Simulation summary

At the HSEsol level, Al₅SiS₄ (I4/m, no. 87) (under 4 GPa pressure) shows a DOS within ~0.2 eV of EF of 0.218 states/eV per atom.
According to DFT (LDA), ZrFeCoGa (F4̄3m, no. 216) has a DOS within ~0.2 eV of EF of 0.246 states/eV per atom and an average Fermi velocity of 2.525 10⁵ m/s.
According to MS-B86bl, Ta₈In (I4/mmm, no. 139) has a DOS within ~0.2 eV of EF of 0.951 states/eV per atom.
According to rVV10, Bi2Te3-type In₂Te₃ (R3̄m, no. 166) (uniaxial [112̄0] strain of +0.75%) has a DOS within ~0.2 eV of EF of 0.313 states/eV per atom, a strain energy per atom of 0.276 meV atom⁻¹ and a uniaxial stress (tension positive) of 0.352 GPa.
According to rSCAN, HfFeAl₅ (P4/mmm, no. 123) (-3.6% biaxial (110) strain at constant perpendicular cell length) (remark: doubtful: the average over energy may be far from the value at the Fermi level itself, and can even change the other way) has a DOS within ~0.2 eV of EF of 0.345 states/eV per atom.
According to DFT-r2SCAN, CeCoSb₂ (P4/nmm, no. 129) (+1.6% (110) biaxial strain) has a DOS within ~0.2 eV of EF of 0.993 states/eV per atom, a spin polarization near the Fermi level of 35.54 % and a maximum site-projected spin moment of 1.186 Bohr magnetons.
According to AM05, CaYSe₂ (P6₃/mmc, no. 194) has a DOS within ~0.2 eV of EF of 0.373 states/eV per atom and a ΔE relative to R3̄m of 46.41 meV atom⁻¹.
According to DFT-PBEsol, Ti₂FeIr₂PdZn₂ (P4̄m2, no. 115) has a DOS within ~0.2 eV of EF of 0.194 states/eV per atom, a polycrystalline shear modulus in the Voigt-Reuss-Hill approximation of 87.10 GPa, an E_VRH of 230.8 GPa, a single-crystal elastic constant C11 of 351.9 GPa, a single-crystal elastic constant C12 of 120.1 GPa and a single-crystal elastic constant C13 of 191.8 GPa.
According to r2SCAN+rVV10, Au2CuBi (Fm-3m) has a DOS within ~0.2 eV of EF of 0.484 states/eV per atom and an average Fermi velocity of 8.488 10⁵ m/s.
According to mBEEF, CoCuInSb (P2/m, no. 10) (uniaxial [010] strain of +0.8%) has a DOS within ~0.2 eV of EF of 0.467 states/eV per atom.
At the vdW-DF3-opt2 level, B1 CdO (uniaxial [001] strain of -3%) shows a DOS within ~0.2 eV of EF of 0.171 states/eV per atom, an average Fermi velocity of 2.361 10⁵ m/s, a strain energy per atom of 5.571 meV atom⁻¹ and a uniaxial stress (tension positive) of -4.594 GPa.
According to DFT-PBEsol, SrCaPd2Al4Si2 (C2) (-1.2% biaxial strain in the (100) plane) has a DOS within ~0.2 eV of EF of 0.292 states/eV per atom and an avg. in-plane stress (+ = tension) of -1.953 GPa.
According to DFT-HSE06, Hf5C4O (R-3m) (on the lattice of Ti5C4O) has a DOS within ~0.2 eV of EF of 0.192 states/eV per atom.
At the DFT-PBEsol level, Ba2LaCoO6 (Fm-3m) shows a DOS within ~0.2 eV of EF of 0.530 states/eV per atom, a spin polarization near the Fermi level of -99.29 % and a maximum site-projected spin moment of 1.370 Bohr magnetons.
According to BEEF-vdW, Sc₅SbBi₄ (Immm, no. 71) has a DOS within ~0.2 eV of EF of 0.197 states/eV per atom.
According to DFT-PBEsol, WRu₂Zn (P4/mmm, no. 123) (at the lattice parameters of WCo₂Zn) has a DOS within ~0.2 eV of EF of 0.883 states/eV per atom and an average Fermi velocity of 5.211 10⁵ m/s.
At the DFT-r2SCAN level, rock-salt InP (Fm-3m) (+2.4% uniaxial strain along [110], other dimensions held) shows a DOS within ~0.2 eV of EF of 0.522 states/eV per atom, an average Fermi velocity of 6.814 10⁵ m/s, a strain energy per atom of 5.373 meV atom⁻¹ and a uniaxial stress (tension positive) of 3.261 GPa.
At the DFT-PBEsol level, Ti₅C₄N (Immm, no. 71) (+2.25% (010) biaxial strain) shows a DOS within ~0.2 eV of EF of 0.212 states/eV per atom, a strain energy per atom of 18.37 meV atom⁻¹ and an avg. in-plane stress (+ = tension) of 12.83 GPa.
At the DFT-HSE06 level, Ag3Sn (P63/mmc) shows a DOS within ~0.2 eV of EF of 0.176 states/eV per atom.
According to DFT-r2SCAN, Mo₂AlN (P6₃/mmc, no. 194) (at the lattice parameters of Mo₂CrN) has a DOS within ~0.2 eV of EF of 0.809 states/eV per atom.
According to DFT-PBEsol, Ta₃Re₄Si (Pmmm, no. 47) has a DOS within ~0.2 eV of EF of 0.517 states/eV per atom.
At the OFR2 level, PdAl₂F₅ (P4/mmm, no. 123) shows a DOS within ~0.2 eV of EF of 0.067 states/eV per atom.
At the LAK level, Ta₃Sn (Pm3̄n, no. 223) (under 8 GPa pressure) shows a DOS within ~0.2 eV of EF of 0.982 states/eV per atom.
When MnS2 (pyrite, Pa-3) is measured, the ordered moment is 5 μB (for Mn). According to vdW-DF-cx, MnS₂ (Fmm2, no. 42) has a DOS within ~0.2 eV of EF of 0.544 states/eV per atom, an average Fermi velocity of 2.669 10⁵ m/s, a spin polarization near the Fermi level of 88.35 % and a maximum site-projected spin moment of 1.186 Bohr magnetons.